Computed values

Crystal	Symmetry	Theory	Result
MgAu5Ge	P4/mmm	r2SCAN	imaginary dielectric function ε_2 (interband only) at 0.5 eV 55; imaginary dielectric function ε_2 (interband only) at 0.75 eV 33; imaginary dielectric function ε_2 (interband only) at 1 eV 28; imaginary dielectric function ε_2 (interband only) at 1.25 eV 29; imaginary dielectric function ε_2 (interband only) at 1.5 eV 23; imaginary dielectric function ε_2 (interband only) at 2 eV 11
Ca4ZrPd5	P4/mmm	r2SCAN	imaginary dielectric function ε_2 (interband only) at 0.5 eV 46; imaginary dielectric function ε_2 (interband only) at 0.75 eV 69; imaginary dielectric function ε_2 (interband only) at 1 eV 54; imaginary dielectric function ε_2 (interband only) at 1.25 eV 29; imaginary dielectric function ε_2 (interband only) at 1.5 eV 16; imaginary dielectric function ε_2 (interband only) at 2 eV 8.8
Sc3PtCu2In3	P-62m	r2SCAN	imaginary dielectric function ε_2 (interband only) at 0.5 eV 32; imaginary dielectric function ε_2 (interband only) at 0.75 eV 49; imaginary dielectric function ε_2 (interband only) at 1 eV 25; imaginary dielectric function ε_2 (interband only) at 1.25 eV 26; imaginary dielectric function ε_2 (interband only) at 1.5 eV 23; imaginary dielectric function ε_2 (interband only) at 2 eV 22
SrPt5Ga2	Immm	r2SCAN	imaginary dielectric function ε_2 (interband only) at 0.5 eV 37; imaginary dielectric function ε_2 (interband only) at 0.75 eV 28; imaginary dielectric function ε_2 (interband only) at 1 eV 29; imaginary dielectric function ε_2 (interband only) at 1.25 eV 25; imaginary dielectric function ε_2 (interband only) at 1.5 eV 24; imaginary dielectric function ε_2 (interband only) at 2 eV 26
Ca3AgSn12	P4/mmm	r2SCAN	imaginary dielectric function ε_2 (interband only) at 3 eV 7.1; imaginary dielectric function ε_2 (interband only) at 5 eV 4.7
W2Ru3Ir3	Pm	r2SCAN	imaginary dielectric function ε_2 (interband only) at 3 eV 40; imaginary dielectric function ε_2 (interband only) at 5 eV 14
HoNi4P2	P4_2/mnm	r2SCAN	imaginary dielectric function ε_2 (interband only) at 3 eV 9.8; imaginary dielectric function ε_2 (interband only) at 5 eV 7.8
PaMnFeP2	I-4m2	r2SCAN	imaginary dielectric function ε_2 (interband only) at 0.5 eV 11; imaginary dielectric function ε_2 (interband only) at 0.75 eV 4.8; imaginary dielectric function ε_2 (interband only) at 1 eV 17; imaginary dielectric function ε_2 (interband only) at 1.25 eV 25; imaginary dielectric function ε_2 (interband only) at 1.5 eV 28; imaginary dielectric function ε_2 (interband only) at 2 eV 26
Ta5RuPt4	P4/mmm	r2SCAN	imaginary dielectric function ε_2 (interband only) at 3 eV 14; imaginary dielectric function ε_2 (interband only) at 5 eV 12
LuNiP	P6_3/mmc	r2SCAN	imaginary dielectric function ε_2 (interband only) at 0.5 eV 24; imaginary dielectric function ε_2 (interband only) at 0.75 eV 15; imaginary dielectric function ε_2 (interband only) at 1 eV 16; imaginary dielectric function ε_2 (interband only) at 1.25 eV 15; imaginary dielectric function ε_2 (interband only) at 1.5 eV 13; imaginary dielectric function ε_2 (interband only) at 2 eV 17
Au5Ge2Bi2	C2/m	r2SCAN	imaginary dielectric function ε_2 (interband only) at 3 eV 12; imaginary dielectric function ε_2 (interband only) at 5 eV 5.2
TaPtTe5	Cmcm	r2SCAN+rVV10	imaginary dielectric function ε_2 (interband only) at 3 eV 11; imaginary dielectric function ε_2 (interband only) at 5 eV 8.9